{"compound": "Bi₂Ge₃Te₆", "space_group": "R3m", "system": "hole transport", "method": "HSE06 with spin–orbit coupling", "thermoelectric power at 600 K and a carrier density of 1e+19 cm⁻³ [μV K⁻¹]": -16}
{"compound": "Sb₂SiTe₄", "space_group": "R-3m", "system": "hole transport", "method": "HSE06 with spin–orbit coupling", "thermoelectric power at 600 K and a carrier density of 1e+18 cm⁻³ [μV K⁻¹]": 114}